We ran B3LYP-D4/C-PCM with no outer waters on the aqueous [Mn(NO3)(OH)(H2O)4] complex (octahedral, sextet, ligand bound by 1 O; ligand, in any protonation state: nitrate) and found that its highest harmonic wavenumber is 3835 cm-1.

We ran r2SCAN+rVV10 on an adsorbed gold cluster of 4 atoms on clean MgO(100) (no reaction with the surface) (remark: this method missed its lab check; the flat form isn't level) and found that its energy of the heaped or upright form less the flat-lying form is -0.59 eV.

When interstitial carbon at the asymmetric Σ27 grain boundary (1 -4 1)/(-11 -4 5) in body-centred cubic molybdenum (35.4° misorientation) (position 14 in the MLIP stability order of 67 sites (most stable = 1), coverage of 0.79 solute atoms per nm²) is calculated with r2SCAN + Landauer transport (remark: this method missed its lab check on pure metals' clean boundaries), the specific resistance added to the clean boundary's is 0.015 fΩ m², the specific resistance is 0.960 fΩ m², the mean electron reflection probability (incident from the (1 -4 1) grain) is 54.3 %, the mean electron reflection probability (incident from the (-11 -4 5) grain) is 53.6 % and the Landauer conductance per area is 0.5618 ×10¹⁵ S/m².

We ran HSE06 on r2SCAN+rVV10 geometries on wz-Al0.67Sc0.33N with Si and compensating vacancies on 18.8% and 6.25% of the cation lattice sites, respectively (zero stress, one Al20Sc16Si9N48 special quasirandom structure (SQS)) (remark: this method missed its lab check) and found that its calculated band gap (counting any defect levels) is 3.22 eV.

When the reaction [C6H4N3]* + Hf(NMe2)4 → NMe2* + [C6H4N3]Hf(NMe2)3 (Hf(NMe2)4 = tetrakis(dimethylamido)hafnium) at a full inhibitor layer of benzotriazole (bound by benzotriazole + OH* → C6H4N3* + H2O; 2.1 per nm²), less one molecule per cell, on amorphous SiO2 surface with an OH density of 4.1 nm⁻² (1.45 nm² periodic slab, gas held at 10 Pa) is calculated with transition-state theory on HSE06-D3(BJ)//r2SCAN+rVV10 (remark: not checked against measurements; one patch of a glass that a learned potential made; the reference layer relaxed to a lower form; the slab has a lower form; with estimated vibrations), the Arrhenius activation energy of desorption of the gaseous product (250 °C) is 1.48 eV and the log10 of the rate constant of desorption of the gaseous product in s⁻¹ (250 °C) is 5.4.

We ran CCSD(T)//ωB97X-D3(BJ) on the gas-phase ion-pair formation e⁻ + VS2 → VS⁺ + S⁻ + e⁻ (remark: not checked against measurements; some of this molecule's thresholds have a large triples correction; spin-contaminated) and found that its thermochemical threshold energy at 0 K is 9.86 eV.

We ran r2SCAN on r2SCAN+rVV10 geometries on 2H-WS2 (space group P63/mmc) with V replacing 4.17% of the W atoms (7.7×10²⁰ cm⁻³) (non-SOC calculation, bulk layered phase, ordered array of charge-neutral dopants, undoped lattice constants from r2SCAN+rVV10) (remark: the same calculation in HSE06 missed its lab check) and found that its calculated change in the band gap (undoped host with as many holes in jellium) is 0.009 eV, its optical effective mass (undoped host with as many holes in jellium) is 0.794 m_e and its unscreened plasma energy (undoped host with as many holes in jellium) is 1.15 eV.

When the reaction Sn* + 4 HCOOH(g) → Sn vacancy holding 4 H + Sn(HCOO)4(g) at a top Sn atom (originally bonded to 5 O) on clean (110) facet of rutile-structured SnO2 (A = 1.29 nm² per surface cell) is calculated with rev-vdW-DF2//r2SCAN+rVV10 (remark: r2SCAN+rVV10 missed its lab check on which materials etch; sensitive to the slab's thickness; the last uptake includes an O atom's return to its site), the overall reaction energy per atom removed is -1.81 eV.